1. Mg1 Se1 Te3 Zn3 [No. 160]: GGA-PBEsol calculated smallest direct gap 1.320 eV